boron arsenide (BAs) (No. 216), undissociated screw dislocation, Burgers vector 1/2⟨110⟩, line along ⟨110⟩, core structure: shuffle set, in the middle of a six-membered ring, dipole array with cores 17 Å apart | dielectric-dependent r2SCAN hybrid on r2SCAN geometries (remark: the same calculation in r2SCAN missed its lab check; the lowest core is split in two, so its energy depends on the cell) | core energy above that of the lowest structure in r2SCAN 0.369 eV/Å
gallium antimonide (GaSb) (No. 216), 90° Shockley partial dislocation, Burgers vector 1/6⟨112⟩, line along ⟨110⟩, glide plane (111), core structure: glide set, with the single-period reconstruction, dipole array with cores 21 Å apart | r²SCAN (remark: this method missed its lab check; the cell has little or no gap, so it may not be converged) | core energy above that of the lowest structure in r2SCAN (mean of the Ga and Sb cores) 0.025 eV/Å
silicon (Si) (No. 227), vacancy Frank partial, Burgers vector 1/3⟨111⟩, line along ⟨110⟩, fault plane (111), core structure: 5/7 ring, with every atom fourfold, dipole array with cores 16 Å apart | dielectric-dependent r2SCAN hybrid on r2SCAN geometries (remark: the same calculation in r2SCAN missed its lab check; the structures' cores lie at unlike spacings) | core energy above that of the lowest structure in r2SCAN 0.074 eV/Å
zinc telluride (ZnTe) (No. 216), 90° Shockley partial dislocation, Burgers vector 1/6⟨112⟩, line along ⟨110⟩, glide plane (111), core structure: glide set, unreconstructed, dipole array with cores 20 Å apart | dielectric-dependent r2SCAN hybrid on r2SCAN geometries (remark: the same calculation in r2SCAN missed its lab check; the structures' cores lie at unlike spacings) | core energy above that of the lowest structure in r2SCAN (mean of the Te and Zn cores) 0.000 eV/Å
germanium (Ge) (No. 227), undissociated screw dislocation, Burgers vector 1/2⟨110⟩, line along ⟨110⟩, core structure: shuffle set, in the middle of a six-membered ring, dipole array with cores 19 Å apart | HSE06 on r2SCAN geometries (remark: the same calculation in r2SCAN missed its lab check; the cell has little or no gap, so it may not be converged; the lowest core is split in two, so its energy depends on the cell) | core energy above that of the lowest structure in r2SCAN 0.219 eV/Å
boron phosphide (BP) (No. 216), extrinsic Frank partial, Burgers vector 1/3⟨111⟩, line along ⟨110⟩, fault plane (111), core structure: 5/7 ring, with every atom fourfold, dipole array with cores 16 Å apart | r²SCAN (remark: this method missed its lab check; the cell has little or no gap, so it may not be converged) | core energy above that of the lowest structure in r2SCAN (mean of the B and P cores) 0.030 eV/Å
CdTe (F-43m), 90° Shockley partial, Burgers vector 1/6⟨112⟩, line along ⟨110⟩, glide plane (111), core structure: glide set, unreconstructed, dipole array with cores 22 Å apart | HSE06 on r2SCAN geometries (remark: the same calculation in r2SCAN missed its lab check; the cell has little or no gap, so it may not be converged; the structures' cores lie at unlike spacings) | core energy above that of the lowest structure in r2SCAN (mean of the Cd and Te cores) 0.005 eV/Å
gallium phosphide (GaP) (No. 216), undissociated screw dislocation, Burgers vector 1/2⟨110⟩, line along ⟨110⟩, core structure: glide set, reconstructed with a double period, dipole array with cores 19 Å apart | r²SCAN (remark: this method missed its lab check; the lowest core is split in two, so its energy depends on the cell) | core energy above that of the lowest structure in r2SCAN 0.011 eV/Å
indium arsenide (InAs) (No. 216), undissociated screw dislocation, Burgers vector 1/2⟨110⟩, line along ⟨110⟩, core structure: shuffle set, in the middle of a six-membered ring, dipole array with cores 21 Å apart | LAK on r2SCAN geometries (remark: the same calculation in r2SCAN missed its lab check; the cell has little or no gap, so it may not be converged; the lowest core is split in two, so its energy depends on the cell) | core energy above that of the lowest structure in r2SCAN 0.016 eV/Å